Computed values

DFT (PBEsol) run on CoAgCu [C2/m] finished: volume = 12.9 Å3/atom